Within BLYP+D3(BJ), the ordered In0.5Ga0.5P (010) surface [Pmc21] (13.9-Å-thick slab) is found to have an ionization energy of 4.66 eV.

The (10-10) surface of InGeO3 [P-31m] (9.2 Å film) was studied in LDA, where its ionization energy equals 5.85 eV.

A free-standing 2D crystal of GaIn3Te2Se2 was studied in HSE (remark: doubtful), where its ionization energy equals 6.05 eV.

Within TM, the α-TeO2 (101) surface [P41212] (8.1-Å-thick slab) is found to have an ionization energy of 6.07 eV.

the AlGa5N3As3 (10-10) surface [P31m] (10.7-Å-thick slab) was studied in HSE, where its ionization energy equals 4.79 eV.

The (110) surface of Sr3BeN2O [P4/mmm] (7.9 Å film) was studied in HISS, where its ionization energy equals 3.54 eV.

Within r²SCAN, the Mn2PbO6 (11-20) surface [P-31m] (9.8-Å-thick slab) (remark: not the ground state) is found to have an ionization energy of 6.65 eV.

Within SCAN+rVV10, the SrLi2Na2P2 (11-20) surface [R-3m] (8.8-Å-thick slab) is found to have an ionization energy of 3.67 eV.

Within HSE, the perovskite RuYO3 (001) surface (7.7-Å-thick slab) is found to have an ionization energy of 4.81 eV.

the BaSe2S (100) surface [P-421m] (14.1-Å-thick slab) was studied in mTASK, where its ionization energy equals 5.19 eV.

Within GGA-PBEsol, a (100) film of Rb2AuCuTe2 (about 8 Å thick (on the ordered crystal's own axes), with Tl for the outermost Rb) is found to have an ionization energy of 4.63 eV.

the BiLi2CsBr6 (11-20) surface [R-3] (10.4-Å-thick slab) was studied in HSE, where its ionization energy equals 7.36 eV.